DFT results

harmonic transition-state theory on RPBE//rev-vdW-DF2 predicts that the reaction Ni(tmeda)* → Ni* + tmeda* on Al-terminated NiAl(100) (tmeda: tetramethylethylenediamine) has a log10 of the forward rate constant in s⁻¹ at 200 °C of 7.1, a log10 of the forward rate constant in s⁻¹ at 300 °C of 8.2, a log10 of the forward rate constant in s⁻¹ at 400 °C of 9.1 and a log10(k_rev/s⁻¹) at 300 °C, per site at unit coverages of 10.6. harmonic transition-state theory on rev-vdW-DF2 predicts that the reaction SiH3Cl* → SiH2Cl* + H* on Co/Si-terminated CoSi(100) precovered with 1.9 (EtCp) per nm² (1.56 nm² cell) (remark: this method missed its lab check on clean surfaces' barriers; it may split as it lands) has a log10 of the forward rate constant in s⁻¹ at 200 °C of 8.9, a log10 of the forward rate constant in s⁻¹ at 300 °C of 9.8 and a log10 of the forward rate constant in s⁻¹ at 400 °C of 10.3. harmonic transition-state theory on r²SCAN+rVV10//rev-vdW-DF2 gives the dissociation of adsorbed SiH₂(CH₃)₂ into adsorbed SiH(CH₃)₂ and H on W(110) (remark: the same calculation in rev-vdW-DF2 missed its lab check on barriers; it probably has a faster way to split) a log10 of the forward rate constant in s⁻¹ at 200 °C of 12.7, a log10 of the forward rate constant in s⁻¹ at 300 °C of 12.7, a log10 of the forward rate constant in s⁻¹ at 400 °C of 12.7, a log10(k_rev/s⁻¹) at 300 °C, per site at unit coverages of 10.3 and a log10 of the reactive sticking coefficient at 300 °C of 0.0. harmonic transition-state theory on optB88-vdW//rev-vdW-DF2 gives the elementary step Hf(NH₃)Cl* → Hf(NH₂)Cl* + H* at the Hf/N-terminated (100) surface of HfN (remark: the same calculation in rev-vdW-DF2 missed its lab check on barriers; the barrier may be too low, as DFT didn't follow the whole path) a log10 of the forward rate constant in s⁻¹ at 200 °C of 10.7, a log10 of the forward rate constant in s⁻¹ at 300 °C of 11.0, a log10 of the forward rate constant in s⁻¹ at 400 °C of 11.1 and a log10(k_rev/s⁻¹) at 300 °C, per site at unit coverages of -6.1. harmonic transition-state theory on optB88-vdW//rev-vdW-DF2 predicts that MoOCl₃* + H* → MoOCl₂* + HCl* on Mo(110) predosed to 10.7 H per nm² (periodic surface cell of 1.12 square nanometres) (remark: the same calculation in rev-vdW-DF2 missed its lab check on clean surfaces' barriers; it may split as it lands; the barrier may be too high, as the path starts above the reactants' lowest state; the path's real top is probably higher; only an estimate, as no saddle converged; may be too fast, as any rise to the separated fragments isn't counted) has a log10 of the forward reaction rate per site in s⁻¹ at unit coverages and 200 °C of -9.0, a log10 of the forward reaction rate per site in s⁻¹ at unit coverages and 300 °C of -4.6 and a log10 of the forward reaction rate per site in s⁻¹ at unit coverages and 400 °C of -1.5. harmonic transition-state theory on optB88-vdW//rev-vdW-DF2 gives the reaction CO* → C* + O* on Al/Cu-terminated η2-CuAl(001) (axes b < c < a) (remark: the same calculation in rev-vdW-DF2 missed its lab check on barriers; the surface itself rearranges) a log10 of the forward rate constant in s⁻¹ at 200 °C of 3.2, a log10 of the forward rate constant in s⁻¹ at 300 °C of 4.6, a log10 of the forward rate constant in s⁻¹ at 400 °C of 5.6, a log10(k_rev/s⁻¹) at 300 °C, per site at unit coverages of -3.4 and a log10 of the reactive sticking coefficient at 300 °C of -4.0. harmonic transition-state theory on rev-vdW-DF2 gives the surface reaction Si₃H₈* → SiH₃SiH₂SiH₂* + H* over MnP-structured RhSi(011), Si-terminated, axes b < a < c, with a preadsorbed F density of 10.1 per nm² (periodic surface cell of 1.58 square nanometres) (remark: this method missed its lab check on clean surfaces' barriers; the surface itself rearranges; the layer rearranges into a lower form than its reference; the layer has a lower arrangement that the search missed; counts from the reactant's rearranged layer; may include a further rebuilding of the surface; a lower path, on which other bonds change too, may exist; the barrier may be too low, as DFT didn't follow the whole path; DFT didn't follow the whole path) a log10 of the forward rate constant in s⁻¹ at 200 °C of 10.6, a log10 of the forward rate constant in s⁻¹ at 300 °C of 11.0 and a log10 of the forward rate constant in s⁻¹ at 400 °C of 11.2. harmonic transition-state theory on RPBE//rev-vdW-DF2 predicts that the reaction Al(CH3CH(CH2)CH3)3* + CuCl* → Al(CH3CH(CH2)CH3)3Cl* + Cu* on Al/Cu-terminated θ-CuAl2(101) (remark: only an estimate, as no saddle converged) has a log10 of the forward reaction rate per site in s⁻¹ at unit coverages and 200 °C of 5.5, a log10 of the forward reaction rate per site in s⁻¹ at unit coverages and 300 °C of 6.6, a log10 of the forward reaction rate per site in s⁻¹ at unit coverages and 400 °C of 7.4 and a log10(k_rev/s⁻¹) at 300 °C, per site at unit coverages of 5.5. harmonic transition-state theory on rev-vdW-DF2 gives the reaction H2* → 2 H* on Al/Sc-terminated Al3Sc(111) precovered with 16.4 Al per nm² (1.16 nm² cell) (remark: this method missed its lab check on clean surfaces' barriers) a log10 of the forward rate constant in s⁻¹ at 200 °C of 2.0, a log10 of the forward rate constant in s⁻¹ at 300 °C of 3.3, a log10 of the forward rate constant in s⁻¹ at 400 °C of 4.3 and a log10 of the reactive sticking coefficient at 300 °C of -7.9. harmonic transition-state theory on RPBE//rev-vdW-DF2 gives the surface reaction SiH₂F₂_ads → SiH₂F_ads + F_ads on NiSi(010) terminated by both Ni and Si atoms (axis convention b < a < c) a log10 of the forward rate constant in s⁻¹ at 200 °C of 4.0, a log10 of the forward rate constant in s⁻¹ at 300 °C of 5.6, a log10 of the forward rate constant in s⁻¹ at 400 °C of 6.7 and a log10 of the reactive sticking coefficient at 300 °C of -9.6. harmonic transition-state theory on r²SCAN+rVV10//rev-vdW-DF2 gives the dissociation of adsorbed BF₃ into adsorbed BF₂ and F on Rh(100) (remark: the same calculation in rev-vdW-DF2 missed its lab check on barriers) a log10 of the forward rate constant in s⁻¹ at 200 °C of 5.7, a log10 of the forward rate constant in s⁻¹ at 300 °C of 6.7, a log10 of the forward rate constant in s⁻¹ at 400 °C of 7.4, a log10(k_rev/s⁻¹) at 300 °C, per site at unit coverages of 10.2 and a log10 of the reactive sticking coefficient at 300 °C of -5.2. harmonic transition-state theory on rev-vdW-DF2 predicts that the reaction Al(EtCp)I2* → Al(EtCp)I* + I* on Al-terminated Ni2Al3(10-11) (remark: this method missed its lab check on barriers; an adsorbate's ring lies on the surface, and has nearly left its metal) has a log10 of the forward rate constant in s⁻¹ at 200 °C of 12.0, a log10 of the forward rate constant in s⁻¹ at 300 °C of 12.0 and a log10 of the forward rate constant in s⁻¹ at 400 °C of 12.1. harmonic transition-state theory on rev-vdW-DF2 predicts that the reaction NH₃* + O* → NH₂* + OH* on Si-terminated Mo₅Si₃(110) (remark: this method missed its lab check on barriers; the barrier may be too low, as DFT didn't follow the whole path) has a log10 of the forward reaction rate per site in s⁻¹ at unit coverages and 200 °C of 3.6, a log10 of the forward reaction rate per site in s⁻¹ at unit coverages and 300 °C of 5.0, a log10 of the forward reaction rate per site in s⁻¹ at unit coverages and 400 °C of 6.0 and a log10(k_rev/s⁻¹) at 300 °C, per site at unit coverages of 4.6. harmonic transition-state theory on r²SCAN+rVV10//rev-vdW-DF2 predicts that the reaction Ru(CH2CHCHCH2)(PhEt)* → Ru(CH2CHCHCH2)* + PhEt* on Ru(0001) precovered with 7.5 CO per nm² (1.59 nm² cell, PhEt: ethylbenzene) (remark: the same calculation in rev-vdW-DF2 missed its lab check on clean surfaces' barriers; an adsorbate's ring lies on the surface, and has nearly left its metal; an adsorbed state may be short-lived; may be too fast, as any rise to the separated fragments isn't counted) has a log10 of the forward rate constant in s⁻¹ at 200 °C of 8.1, a log10 of the forward rate constant in s⁻¹ at 300 °C of 9.1 and a log10 of the forward rate constant in s⁻¹ at 400 °C of 9.7. harmonic transition-state theory on optB88-vdW//rev-vdW-DF2 predicts that AlH(CH₃)₂* → Al(CH₃)₂* + H* on Al-terminated Al₃Ti(110) with 17.1 Al/nm² preadsorbed (periodic surface cell of 1.4 square nanometres) (remark: the same calculation in rev-vdW-DF2 missed its lab check on clean surfaces' barriers) has a log10 of the forward rate constant in s⁻¹ at 200 °C of 7.3, a log10 of the forward rate constant in s⁻¹ at 300 °C of 8.2, a log10 of the forward rate constant in s⁻¹ at 400 °C of 8.9, a log10(k_rev/s⁻¹) at 300 °C, per site at unit coverages of 11.0 and a log10 of the reactive sticking coefficient at 300 °C of 0.0. harmonic transition-state theory on optB88-vdW//rev-vdW-DF2 predicts that loss of one Cl from surface-bound AlCpCl2, with AlCpCl and Cl both left adsorbed, on Al/Co-terminated CoAl(110) (remark: the same calculation in rev-vdW-DF2 missed its lab check on barriers; an adsorbate's ring lies on the surface, and has nearly left its metal) has a log10 of the forward rate constant in s⁻¹ at 200 °C of 11.5, a log10 of the forward rate constant in s⁻¹ at 300 °C of 11.7, a log10 of the forward rate constant in s⁻¹ at 400 °C of 11.8 and a log10(k_rev/s⁻¹) at 300 °C, per site at unit coverages of 10.7. harmonic transition-state theory on rev-vdW-DF2 gives the surface reaction SiH₂Cl₂* → SiHCl₂* + H* on the (110) face of CsCl-type RuSi with mixed Ru–Si termination and 3.1 preadsorbed PF₃ per nm² (periodic surface cell of 0.97 square nanometres) (remark: this method missed its lab check on clean surfaces' barriers; it may split as it lands) a log10 of the forward rate constant in s⁻¹ at 200 °C of 11.3, a log10 of the forward rate constant in s⁻¹ at 300 °C of 11.6 and a log10 of the forward rate constant in s⁻¹ at 400 °C of 11.9. harmonic transition-state theory on RPBE//rev-vdW-DF2 predicts that SiH₄* + Cl* → SiH₃* + HCl* on Si-terminated tetragonal MoSi₂(112) at a precoverage of 8.1 Cl/nm² (periodic surface cell of 1.24 square nanometres) (remark: the surface itself rearranges; the layer has a lower arrangement that the search missed; the barrier may be too high, as the path starts above the reactants' lowest state; the layer rearranges into a higher form than its reference, and a lower one may exist; may include a further rebuilding of the surface) has a log10 of the forward reaction rate per site in s⁻¹ at unit coverages and 200 °C of -12.0, a log10 of the forward reaction rate per site in s⁻¹ at unit coverages and 300 °C of -7.9 and a log10 of the forward reaction rate per site in s⁻¹ at unit coverages and 400 °C of -4.9. harmonic transition-state theory on RPBE//rev-vdW-DF2 predicts that the reaction AlI3* → AlI2* + I* on Al-terminated γ-TiAl(110) precovered with 8.8 Cl per nm² (1.37 nm² cell) (remark: the surface itself rearranges; the layer rearranges into a higher form than its reference, and a lower one may exist; the layer has a lower arrangement that the search missed; the search may have missed a lower arrangement of the layer; may include a further rebuilding of the surface; the layer is metastable; may be too fast, as any rise to the separated fragments isn't counted) has a log10 of the forward rate constant in s⁻¹ at 200 °C of 7.9, a log10 of the forward rate constant in s⁻¹ at 300 °C of 8.7 and a log10 of the forward rate constant in s⁻¹ at 400 °C of 9.3. harmonic transition-state theory on rev-vdW-DF2 gives Si₂Cl₆* → SiCl₂SiCl₃* + Cl* on Si-terminated CoSi₂(111) with 16.1 Si/nm² preadsorbed (periodic surface cell of 1.12 square nanometres) (remark: this method missed its lab check on clean surfaces' barriers; may be too fast, as any rise to the separated fragments isn't counted) a log10 of the forward rate constant in s⁻¹ at 200 °C of 4.5, a log10 of the forward rate constant in s⁻¹ at 300 °C of 5.9, a log10 of the forward rate constant in s⁻¹ at 400 °C of 6.8 and a log10 of the reactive sticking coefficient at 300 °C of -7.4. harmonic transition-state theory on RPBE//rev-vdW-DF2 predicts that the reaction CO* → C* + O* on Ni-terminated δ-Ni2Si(100) (axes b < a < c) precovered with 5.7 CO per nm² (1.05 nm² cell) has a log10 of the forward rate constant in s⁻¹ at 200 °C of -15.0, a log10 of the forward rate constant in s⁻¹ at 300 °C of -10.4, a log10 of the forward rate constant in s⁻¹ at 400 °C of -7.1, a log10(k_rev/s⁻¹) at 300 °C, per site at unit coverages of 7.2 and a common logarithm of the reaction probability per surface collision from the gas phase at 300 °C, layer blocking not included of -17.3. harmonic transition-state theory on RPBE//rev-vdW-DF2 predicts that the reaction Si3H8* → SiH3SiH2SiH2* + H* on Si-terminated TaSi2(10-12) precovered with 3.9 N(CH3)2 per nm² (1.53 nm² cell) (remark: an adsorbed state may be short-lived; it may split as it lands; the surface itself rearranges; the layer rearranges into a higher form than its reference, and a lower one may exist; the reactant is unbound in this method, so this means little) has a log10 of the forward rate constant in s⁻¹ at 200 °C of -9.8, a log10 of the forward rate constant in s⁻¹ at 300 °C of -6.4 and a log10 of the forward rate constant in s⁻¹ at 400 °C of -4.1. harmonic transition-state theory on rev-vdW-DF2 predicts that SiCl₄(ads) → SiCl₃(ads) + Cl(ads) on C54 TiSi₂(111) (Si termination, N(CH₃)₂ precoverage 3.7 nm⁻²) (periodic surface cell of 1.36 square nanometres) (remark: this method missed its lab check on clean surfaces' barriers; the barrier may be too high, as the path starts above the reactants' lowest state; may be too fast, as any rise to the separated fragments isn't counted) has a log10 of the forward rate constant in s⁻¹ at 200 °C of 0.8, a log10 of the forward rate constant in s⁻¹ at 300 °C of 3.0, a log10 of the forward rate constant in s⁻¹ at 400 °C of 4.5 and a common logarithm of the reaction probability per surface collision from the gas phase at 300 °C, layer blocking not included of -10.1. harmonic transition-state theory on RPBE//rev-vdW-DF2 gives SiH₃I* dissociation to SiH₂I* + H* over Si-terminated HfSi(210) (lattice constants b < c < a) (remark: the barrier may be far too high, as the path may not begin at the reactant's lowest pose; it probably has a faster way to split) a log10 of the forward rate constant in s⁻¹ at 200 °C of 9.2, a log10 of the forward rate constant in s⁻¹ at 300 °C of 9.9, a log10 of the forward rate constant in s⁻¹ at 400 °C of 10.5, a log10(k_rev/s⁻¹) at 300 °C, per site at unit coverages of 10.1 and a log10 of the reactive sticking coefficient at 300 °C of 0.0.